## H-terminated Si(110) (one H per surface Si atom), band of the Si-H stretch of SiH bonded to three Si (3 modes per cell) at the reacting site before the step Si-H* + SiMe3(NMe2) → Si-SiMe3* + HNMe2, 1.3 nm² per periodic cell
rev-vdW-DF2 results
intensity-weighted ⟨ν̃_harm⟩: 2070 1/cm

## low quartz (silica), C_Si-N_O associate, charge -1, C1 symmetry, local vibrational mode: the 3rd highest of 4, in a phonon gap
RPBE at r²SCAN's lattice results
remark: its lab check passed, but had no case like this; the structure may be metastable in r2SCAN
ω_harm: 945 1/cm